Simulation summary

Hf2LiCl6 (P-31m), P = 1.5 GPa / BLYP / density of states within about 0.2 eV of the Fermi level: 0.877 states/eV per atom